According to DFT (r2SCAN), NiTa$_3$S$_6$ (Cm) has a D$_{calc}$ of 7.57 g/cc, an E$_{hull}$ (compound itself excluded from the hull) of 11 meV/atom, a cohesive energy E$_c$ of 5.77 eV atom⁻¹ and a density of states at the Fermi level of 0.26 per eV per atom.
According to DFT (r2SCAN), K$_2$HfS$_3$ (C2/m) has a D$_{calc}$ of 3.89 g/cc, an E$_{hull}$ (compound itself excluded from the hull) of -24 meV/atom and a cohesive energy E$_c$ of 4.54 eV atom⁻¹.